| formula | space group | system | theory | transition level above valence band (+1/0) [eV] | transition level below conduction band (+1/0) [eV] |
|---|---|---|---|---|---|
| ZnSb₂O₆ (zinc antimonate) | P4₂/mnm | H in an interstitial position (Hᵢ) | DFT-HSE06 | 2.74 | 0.03 |
| pre-perovskite lead titanate | I4/m | Nb at the Ti position (Nb_Ti) | DFT-HSE06 | 3.30 | 0.22 |